Calculated properties

Within HSE06+D3(BJ), a sheet of TiVSn2S8 (P2/m) (2 layers) is found to have an IP of 6.90 eV.

Within r2SCAN, the (010) surface plane of Cd2HgSe2Te (Cm, #8) (6.6 Å thick) is found to have an IP of 5.61 eV.

A 2D form of AgAuCl4 (silver tetrachloroaurate) was studied in HISS, where its IP equals 8.40 eV.

Within N12-SX, a thin (10-10)-oriented layer of PbSnS2 (approx. thickness: 8 Å, orientation: {211} (parent cubic basis), substitution: Sr for outermost Pb) is found to have an IP of 3.51 eV.

Within rev-vdW-DF2, the (11-20) surface plane of RhAl3S6 (R-3, #148) (9.0 Å thick) is found to have an IP of 6.21 eV.

Within rVV10, a 2D form of ordered Hf0.5Zr0.5SSe (C2/m, #12) (5-layer-thick film) is found to have an IP of 5.99 eV.

Within r²SCAN+rVV10, the (010) surface plane of RhSbO4 (P21/c, #14) (9.2 Å thick) is found to have an IP of 6.35 eV.

The (11-20) surface plane of LiBeAs (P63mc, #186) (5.8 Å thick) was studied in r²SCAN+D4, where its IP equals 4.63 eV.

Within PBEsol, the (110) surface plane of Sr3PbTe4 (P4/mmm, #123) (9.8 Å thick) is found to have an IP of 4.51 eV.

The (100) surface plane of ordered GaP0.8Sb0.2 (I-4, #82) (17.6 Å thick) was studied in r²SCAN+D3(BJ), where its IP equals 4.93 eV.

Within PBEsol, the (11-20) surface of CdHg3S2Te2 (R3m) (8.7 Å film) is found to have an IP of 5.27 eV.

The (10-10) surface of Cs3F2Cl (P-3m1) (11.4 Å film) was studied in HSE06, where its IP equals 6.42 eV.